Calculated properties

* HfW2TiO8 (Pmmm), ε_biax = -2.4% in the (010) plane, all other strains zero: LAK density of electronic states g(E) within roughly 0.4 eV on either side of the Fermi level 0.533 states/eV per atom
* AuCu3Sn4 (Pmma), -1% biaxial strain in the (001) plane: r²SCAN density of electronic states g(E) within roughly 0.4 eV on either side of the Fermi level 0.320 states/eV per atom, strain energy per atom 2.009 meV/atom, average in-plane stress (tensile positive) -1.380 GPa
* W3ReS2Se6 (P3m1): optB88-vdW density of electronic states g(E) within roughly 0.4 eV on either side of the Fermi level 0.250 states/eV per atom
* Hf2ZrNbO8 (Pmm2), -2% biaxial strain in the (001) plane: revPBE (remark: doubtful: the average over energy may be far from the value at the Fermi level itself, and can even change the other way) density of electronic states g(E) within roughly 0.4 eV on either side of the Fermi level 0.268 states/eV per atom
* Co2Ni3CuAl6 (Cm): RPBE density of electronic states g(E) within roughly 0.4 eV on either side of the Fermi level 0.516 states/eV per atom
* Nb5Mn5Si6 (P31m): PBEsol density of electronic states g(E) within roughly 0.4 eV on either side of the Fermi level 0.813 states/eV per atom, spin polarization near the Fermi level -7.38 %, largest on-site spin moment 2.715 Bohr magnetons
* Hf2Pt3Se10 (P-3m1): PBE+D3(BJ) density of electronic states g(E) within roughly 0.4 eV on either side of the Fermi level 0.177 states/eV per atom
* TaNbCN (Amm2), relaxed from orthorhombic Amm2: PBEsol (remark: doubtful) density of electronic states g(E) within roughly 0.4 eV on either side of the Fermi level 0.436 states/eV per atom